| Crystal | Symmetry | Method | Remark | Energy of mixing from GaB2NAs2 and GaAl2NAs2 in the P3m1 structure [meV/atom] |
|---|---|---|---|---|
| AlGaBNAs$_2$ | Cm | HSE06 | doubtful: the cell and its end members may not have kept one structure | 93.55 |
| Al$_3$Ga$_2$BN$_2$As$_4$ | Cm | r2SCAN | doubtful: the cell and its end members may not have kept one structure | 70.99 |